r²SCAN gives AcRu2Ge2 (I4/mmm) (elements: metals) a lowest energy change on exchanging the positions of two dissimilar atoms of 3.77 eV.
r²SCAN gives Ta4TlTe2 (I4/mmm) a density ρ of 11.89 g/cm^3, a ΔE vs. competing phases of 80 meV atom⁻¹, a cohesive energy (E_coh) of 5.67 eV per atom and a density of states at the Fermi energy of 0.71 per eV per atom.
HSE06 predicts that ordered Ge0.5Si0.5Te (R3m) has a calculated smallest direct gap of 0.82 eV.
r²SCAN predicts that Rb2CdO2 (P21/c) has an enthalpy of formation of -1.21 eV per atom.
r2SCAN+rVV10 predicts that BaY6ThON7 (P4/mmm) has an enthalpy of formation of -2.01 eV per atom.
r2SCAN+rVV10 gives Mg2RuH6 (Fm-3m) a K_0 of 83 GPa.
band alignment (HSE06, as a correction to r2SCAN+rVV10) predicts that the (001) surface of Zn4S3Cl2 (I-4m2) (against: ZnS) has a HSE06 conduction band offset relative to cubic ZnS of -0.45 eV, a HSE06 valence band offset (hole barrier) from cubic ZnS of 0.90 eV and a HSE06 minimum band offset with respect to cubic ZnS of -0.45 eV.
r2SCAN+U gives NiTeO3 (Pbca) a density ρ of 5.54 g/cm^3 and a ΔE vs. competing phases of 55 meV atom⁻¹.
HSE06 predicts that TlYW2O8 (C2/c) has a calculated band gap E_g of 4.06 eV.
r2SCAN+U predicts that CrGeSbO6 (P42nm) has a cell volume per atom of 10.3 Å³ per atom.
HSE06 gives MgZnMoO5 (C2/m) a calculated band gap E_g of 4.09 eV.
r2SCAN+rVV10 predicts that Zn3InAl5Se12 (C2) has an enthalpy of formation of -0.92 eV per atom.